Simulation summary

| Formula | Symmetry | Case | Functional | Remark | Result |
|---|---|---|---|---|---|
| orthorhombic HfSnO4 | Pnc2, orthorhombic | - | MACE-MPA-0 (machine-learned potential) | - | energy relative to the composition-weighted average of SnO2 and HfO2 in their Pbcn forms 30.80 meV atom⁻¹ |
| monoclinic Ca2MoO5 | C2, monoclinic | Ca-site Na (Na_{Ca}), 1 in 8 | DFT-HSE06 | - | calculated largest energy gap near the Fermi level 2.628 eV; calculated E_LUMO − E_HOMO 2.628 eV; total spin moment per cell 1 μB; largest single-site spin moment (m_max) 0.576 μB |
| tetragonal manganese selenogallate (MnGa2Se4) | I-4, tetragonal | Mn-site Ag (Ag_{Mn}), 1 in 5 | DFT-r2SCAN | - | energy of substitution 2.19 eV |
| tetragonal ordered Zr0.5Ti0.5N | P4mm, tetragonal | - | r2SCAN+D3(BJ)-ATM | - | electronic density of states near the Fermi level (within about 0.4 eV) 0.390 states/eV per atom |
| rhombohedral Hf6Zn7 | R-3m, rhombohedral | (10-11)-oriented surface, 4.4 Å film | DFT-r2SCAN | - | specific surface energy 1.90 J/m^2 |
| LaPdZn2Si | Imm2 | (010) surface, 8.6 Å film | DFT-PBEsol | - | calculated E_gap 0.00 eV |
| NiAs-type SnCu | P63/mmc, hexagonal | Cu-site Ga (Ga_{Cu}), 1 in 16 | r2SCAN+SOC | doubtful: it includes the strain energy of another functional's geometry | energy of substitution 0.29 eV |
| orthorhombic ZrNbSb | Pnma, orthorhombic | - | DFT-PBEsol | without LO-TO splitting | highest-frequency Γ mode without LO–TO splitting 276 cm^-1 |
| Fe3Pt2 | - | (001)-oriented film, about 9 Å thick ({100} on the underlying cubic axes) | MVS | - | electronic density of states near the Fermi level (within about 0.2 eV) 0.784 states/eV per atom; electron spin polarization in an energy window around E_F -62.41 %; largest single-site spin moment (m_max) 3.247 μB |
| Y10FeNiTe8 | P4/m | - | DFT-HSE06 | - | calculated E_gap 0.00 eV |
| trigonal Ga5AlN5As | P3m1, trigonal | - | DFT-PBEsol | - | calculated E_LUMO − E_HOMO 0.000 eV |
| hexagonal yttrium disilicide | - | Si-site Ge (Ge_{Si}), 1 in 16 | DFT-PBEsol | - | energy of substitution 0.18 eV |